Calculated properties

Compound & Space group & Case & Method & Result \\
\hline
Ta6Nb5Au & Immm & - & r²SCAN & electric field gradient (EFG) V$_{zz}$ at gold nuclei -2.54 ×10²¹ V/m²; EFG asymmetry parameter η at the Au site 0.86; Au NQCC (absolute value) 33.6 MHz; max. NQR freq. (Au) 18.8 MHz \\
Ag$_{2}$HgGeS$_{4}$ & I-42m, No. 121 & substitutional Cr impurity at the Ge site & DD-RSH-CAM & (0/−1) thermodynamic transition level above the valence band edge 0.72 eV; (0/−1) thermodynamic transition level below the conduction band edge 0.85 eV \\
Nb$_{6}$Cr$_{5}$Al & Immm, No. 71 & - & r²SCAN & elastic tensor component C$_{66}$ 38.9 GPa \\
K3NaOs2O8 & P-3m1 & - & r²SCAN & electric field gradient (EFG) V$_{zz}$ at osmium nuclei -4.72 ×10²¹ V/m²; EFG asymmetry parameter η at the Os site 0.01 \\
potassium lithium bismuth fluoride (KLiBiF6) & P-31c & - & r²SCAN & cell volume per atom 16.8 Å³/atom \\
Sb(0001) on TiO2-ended SrTiO3(001) (cubic perovskite structure) & - & - & r2SCAN+rVV10 & separation between the metal and substrate slabs 2.98 Å \\
FeCu & Cmme, No. 67 & - & r2SCAN with spin–orbit coupling & MAE density 0.16 MJ/m³; magnetocrystalline anisotropy (MCA) 0.024 meV per magnetic atom \\
francium manganese hydride (Fr2MnH5) & I4mm & - & r2SCAN with spin–orbit coupling & orbital magnetic moment of manganese with spins along c -0.008 Bohr magnetons; m$_{orb}$(Mn) for M ∥ [1 −1 0] -0.003 Bohr magnetons \\
Tl$_{2}$IrF$_{6}$ & P-3m1, No. 164 & 193Ir Mössbauer resonance & r²SCAN & quadrupole splitting ΔE$_{Q}$ of Ir 6.72 mm/s; electric field gradient (EFG) V$_{zz}$ at iridium nuclei 43.6 ×10²¹ V/m²; EFG asymmetry parameter η at the Ir site 0.00 \\
CaTiIrO$_{6}$ & P-31c, No. 163 & 193Ir Mössbauer resonance & r²SCAN & quadrupole splitting ΔE$_{Q}$ of Ir 0.39 mm/s; electric field gradient (EFG) V$_{zz}$ at iridium nuclei 2.50 ×10²¹ V/m²; EFG asymmetry parameter η at the Ir site 0.18 \\
Tl2MnSiS4 & P-1 & - & r2SCAN+rVV10 & size of the spin moment per manganese atom with spin-orbit interaction included 4.15 Bohr magnetons \\
Rb$_{2}$CdNp$_{3}$S$_{8}$ & Cm, No. 8 & - & r2SCAN+rVV10 & net magnetization 0.24 T \\